- Cs2HgSiTe4 (I-42m): r²SCAN+rVV10 maximum acousto-optic figure of merit M2 for longitudinal waves 203.90 10⁻¹⁵ s³/kg, largest Brillouin scattering figure of merit n⁷p²/ρv 1997.9 10⁻⁹ m² s/kg, pressure dependence of the mean index of refraction d⟨n⟩/dP 66.55 10⁻³ per GPa, maximum stress-optic constant C 102.85 per TPa